DFT (LDA) predicts that RuSi₂Zr₂ (space group P4/mbm) has an electronic density of states near the Fermi level (within about 0.2 eV) of 0.369 states/eV per atom.